| Formula | Symmetry | System | Theory | Remark | Result |
|---|---|---|---|---|---|
| β-Ga₂O₃ | C2/m, No. 12 | Ca_Ga center, most stable configuration of each charge state | HSE06 | the supercell may bias an open shell's anisotropy; not checked against measurements | change in formation energy at a hydrostatic volume change of -1.5% (charge +1, Fermi level at the valence band top) 203 meV; change in formation energy at a hydrostatic volume change of +1.5% (charge +1, Fermi level at the valence band top) -236 meV; change in formation energy at +2% biaxial strain in the (001) plane (charge +1, Fermi level at the valence band top) -554 meV; change in formation energy at -1% strain under uniaxial stress along [100] (charge +1, Fermi level at the valence band top) 87 meV; change in formation energy at +1% strain under uniaxial stress along [100] (charge +1, Fermi level at the valence band top) -91 meV |
| β-N₄Si₃ | - | Zn_Si center, most stable configuration of each charge state | HSE06 | the supercell may bias an open shell's anisotropy; not checked against measurements | change in formation energy at a hydrostatic volume change of -1.5% (charge -1, Fermi level at the valence band top) 217 meV; change in formation energy at a hydrostatic volume change of +1.5% (charge -1, Fermi level at the valence band top) -218 meV; change in formation energy at -2% biaxial strain in the (001) plane (charge -1, Fermi level at the valence band top) 455 meV; change in formation energy at +2% biaxial strain in the (001) plane (charge -1, Fermi level at the valence band top) -524 meV; change in formation energy at -1% strain under uniaxial stress along [100] in the most favourable orientation (charge -1, Fermi level at the valence band top) 12 meV; change in formation energy at +1% strain under uniaxial stress along [100] in the most favourable orientation (charge -1, Fermi level at the valence band top) -107 meV |
| monoclinic O₂Zr | - | Cl_O center, most stable configuration of each charge state | HSE06 | not checked against measurements | change in formation energy at a hydrostatic volume change of -1.5% (charge +1, Fermi level at the valence band top) 60 meV; change in formation energy at a hydrostatic volume change of +1.5% (charge +1, Fermi level at the valence band top) -114 meV; change in formation energy at -2% biaxial strain in the (001) plane (charge +1, Fermi level at the valence band top) 433 meV; change in formation energy at +2% biaxial strain in the (001) plane (charge +1, Fermi level at the valence band top) -411 meV; change in formation energy at -1% strain under uniaxial stress along [100] (charge +1, Fermi level at the valence band top) -27 meV; change in formation energy at +1% strain under uniaxial stress along [100] (charge +1, Fermi level at the valence band top) 15 meV |
| sinoite (N₂OSi₂) | - | Cu_Si center, most stable configuration of each charge state | HSE06 | the supercell may bias an open shell's anisotropy; not checked against measurements | change in formation energy at a hydrostatic volume change of -1.5% (charge -2, Fermi level at the valence band top) 180 meV; change in formation energy at a hydrostatic volume change of +1.5% (charge -2, Fermi level at the valence band top) -180 meV; change in formation energy at -2% biaxial strain in the (001) plane (charge -2, Fermi level at the valence band top) 451 meV; change in formation energy at +2% biaxial strain in the (001) plane (charge -2, Fermi level at the valence band top) -482 meV; change in formation energy at -1% strain under uniaxial stress along [100] (charge -2, Fermi level at the valence band top) 104 meV; change in formation energy at +1% strain under uniaxial stress along [100] (charge -2, Fermi level at the valence band top) -121 meV |
| 2H-AlN | - | Ni_Al center, most stable configuration of each charge state | HSE06 | not checked against measurements | change in formation energy at a hydrostatic volume change of -1.5% (charge 0) 27 meV; change in formation energy at a hydrostatic volume change of +1.5% (charge 0) -27 meV; change in formation energy at -2% biaxial strain in the (001) plane (charge 0) 34 meV; change in formation energy at +2% biaxial strain in the (001) plane (charge 0) -50 meV; change in formation energy at -1% strain under uniaxial stress along [100] in the most favourable orientation (charge 0) 6 meV; change in formation energy at +1% strain under uniaxial stress along [100] in the most favourable orientation (charge 0) -9 meV |
| alpha-Ti | P63/mmc | Sb on Ti's site | GGA-PBEsol | this method missed its lab check | change in formation energy at a hydrostatic volume change of -1.5% 33 meV; change in formation energy at a hydrostatic volume change of +1.5% -31 meV; change in formation energy at -2% biaxial strain in the (001) plane 16 meV; change in formation energy at +2% biaxial strain in the (001) plane 12 meV; change in formation energy at -1% strain under uniaxial stress along [100] -2 meV; change in formation energy at +1% strain under uniaxial stress along [100] -1 meV |
| monoclinic ordered Hf₀.₅Zr₀.₅O₂ | Pc, No. 7 | Fe_Hf center, atomically ordered alloy, global-minimum geometry for each charge state q | HSE06 | the supercell may bias an open shell's anisotropy; not checked against measurements | change in formation energy at a hydrostatic volume change of -1.5% (charge -1, Fermi level at the valence band top) -18 meV; change in formation energy at a hydrostatic volume change of +1.5% (charge -1, Fermi level at the valence band top) 9 meV; change in formation energy at -2% biaxial strain in the (001) plane (charge -1, Fermi level at the valence band top) -97 meV; change in formation energy at +2% biaxial strain in the (001) plane (charge -1, Fermi level at the valence band top) 0 meV; change in formation energy at -1% strain under uniaxial stress along [100] (charge -1, Fermi level at the valence band top) -19 meV; change in formation energy at +1% strain under uniaxial stress along [100] (charge -1, Fermi level at the valence band top) 7 meV |
| CuAu-I ordered InGaAs2 | P-4m2 | C on As's site next to interstitial H, an ordered alloy, in its lowest form at each charge | HSE06 | not checked against measurements | change in formation energy at a hydrostatic volume change of -1.5% (charge 0) -65 meV; change in formation energy at a hydrostatic volume change of +1.5% (charge 0) 59 meV; change in formation energy at -2% biaxial strain in the (001) plane (charge 0) -58 meV; change in formation energy at +2% biaxial strain in the (001) plane (charge 0) 32 meV; change in formation energy at -1% strain under uniaxial stress along [100] of the tetragonal cell in the most favourable orientation (charge 0) -40 meV; change in formation energy at +1% strain under uniaxial stress along [100] of the tetragonal cell in the most favourable orientation (charge 0) -22 meV |
| c-Si | - | Asᵢ center, most stable configuration of each charge state | HSE06 | - | change in formation energy at a hydrostatic volume change of -1.5% (charge -1, Fermi level at the valence band top) 166 meV; change in formation energy at a hydrostatic volume change of +1.5% (charge -1, Fermi level at the valence band top) -164 meV; change in formation energy at -2% biaxial strain in the (001) plane in the most favourable orientation (charge -1, Fermi level at the valence band top) 164 meV; change in formation energy at +2% biaxial strain in the (001) plane in the most favourable orientation (charge -1, Fermi level at the valence band top) -474 meV; change in formation energy at -1% strain under uniaxial stress along [110] in the most favourable orientation (charge -1, Fermi level at the valence band top) -93 meV; change in formation energy at +1% strain under uniaxial stress along [110] in the most favourable orientation (charge -1, Fermi level at the valence band top) -183 meV |
| cubic CTa | - | Zr_Ta center | GGA-PBEsol | not checked against measurements | change in formation energy at a hydrostatic volume change of -1.5% 94 meV; change in formation energy at a hydrostatic volume change of +1.5% -93 meV; change in formation energy at -2% biaxial strain in the (001) plane 211 meV; change in formation energy at +2% biaxial strain in the (001) plane -204 meV; change in formation energy at -1% strain under uniaxial stress along [100] 45 meV; change in formation energy at +1% strain under uniaxial stress along [100] -46 meV |
| alpha-Al₂O₃ | R3̄c, No. 167 | V_Al–V_O pair, most stable configuration of each charge state | HSE06 | not checked against measurements | change in formation energy at a hydrostatic volume change of -1.5% (charge -1, Fermi level at the valence band top) 99 meV; change in formation energy at a hydrostatic volume change of +1.5% (charge -1, Fermi level at the valence band top) -116 meV; change in formation energy at -2% biaxial strain in the (001) plane (charge -1, Fermi level at the valence band top) 38 meV; change in formation energy at +2% biaxial strain in the (001) plane (charge -1, Fermi level at the valence band top) -429 meV; change in formation energy at -1% strain under uniaxial stress along [100] in the most favourable orientation (charge -1, Fermi level at the valence band top) -38 meV; change in formation energy at +1% strain under uniaxial stress along [100] in the most favourable orientation (charge -1, Fermi level at the valence band top) -109 meV |
| monoclinic HfO₂ | P2₁/c, No. 14 | Ca_Hf center, most stable configuration of each charge state | HSE06 | not checked against measurements | change in formation energy at a hydrostatic volume change of -1.5% (charge -2, Fermi level at the valence band top) 184 meV; change in formation energy at a hydrostatic volume change of +1.5% (charge -2, Fermi level at the valence band top) -166 meV; change in formation energy at -2% biaxial strain in the (001) plane (charge -2, Fermi level at the valence band top) 487 meV; change in formation energy at +2% biaxial strain in the (001) plane (charge -2, Fermi level at the valence band top) -408 meV; change in formation energy at -1% strain under uniaxial stress along [100] (charge -2, Fermi level at the valence band top) 127 meV; change in formation energy at +1% strain under uniaxial stress along [100] (charge -2, Fermi level at the valence band top) -130 meV |
| β-CSi | - | Co_Si center, most stable configuration of each charge state | HSE06 | not checked against measurements | change in formation energy at a hydrostatic volume change of -1.5% (charge +1, Fermi level at the valence band top) -15 meV; change in formation energy at a hydrostatic volume change of +1.5% (charge +1, Fermi level at the valence band top) 15 meV; change in formation energy at -2% biaxial strain in the (001) plane in the most favourable orientation (charge +1, Fermi level at the valence band top) 46 meV; change in formation energy at +2% biaxial strain in the (001) plane in the most favourable orientation (charge +1, Fermi level at the valence band top) 166 meV; change in formation energy at -1% strain under uniaxial stress along [110] in the most favourable orientation (charge +1, Fermi level at the valence band top) 60 meV; change in formation energy at +1% strain under uniaxial stress along [110] in the most favourable orientation (charge +1, Fermi level at the valence band top) 45 meV |
| zinc-blende ZnSe | F-43m | interstitial H, in its lowest form at each charge | HSE06 | not checked against measurements | change in formation energy at a hydrostatic volume change of -1.5% (charge +1, Fermi level at the valence band top) 94 meV; change in formation energy at a hydrostatic volume change of +1.5% (charge +1, Fermi level at the valence band top) -92 meV; change in formation energy at +2% biaxial strain in the (001) plane in the most favourable orientation (charge +1, Fermi level at the valence band top) -19 meV; change in formation energy at -1% strain under uniaxial stress along [110] in the most favourable orientation (charge +1, Fermi level at the valence band top) 62 meV; change in formation energy at +1% strain under uniaxial stress along [110] in the most favourable orientation (charge +1, Fermi level at the valence band top) -13 meV |
| beta-AlNi | - | S_Al center | GGA-PBEsol | not checked against measurements | change in formation energy at a hydrostatic volume change of -1.5% 7 meV; change in formation energy at a hydrostatic volume change of +1.5% -8 meV; change in formation energy at -2% biaxial strain in the (001) plane 4 meV; change in formation energy at +2% biaxial strain in the (001) plane -15 meV; change in formation energy at -1% strain under uniaxial stress along [100] 0 meV; change in formation energy at +1% strain under uniaxial stress along [100] -1 meV |
| body-centered cubic Ta | - | Si_Ta center | GGA-PBEsol | this method missed its lab check | change in formation energy at a hydrostatic volume change of -1.5% -90 meV; change in formation energy at a hydrostatic volume change of +1.5% 85 meV; change in formation energy at -2% biaxial strain in the (110) plane -164 meV; change in formation energy at +2% biaxial strain in the (110) plane 65 meV; change in formation energy at -1% strain under uniaxial stress along [100] -23 meV; change in formation energy at +1% strain under uniaxial stress along [100] 8 meV |